crystal, space group, theory, V/N [Å^3/atom]
intermetallic Ta2CoAl3, P63/mmc, PET-OMat-S (machine-learned potential), 15
Rb4I3BrF4, Amm2, r2SCAN, 30
MgCuP (magnesium copper phosphide), P63mc, PBEsol, 15
SrTl2P2, C2/m, PET-OMAD-S (machine-learned potential), 27
CdCu4Ge2Se8Zn, Amm2, BEEF-vdW, 24
BInN2, I-42d, HSE06, 10
CdZn3Se3Te, R3m, Stillinger-Weber (force field), 25
CaAg4P2, P42/mnm, PBEsol, 18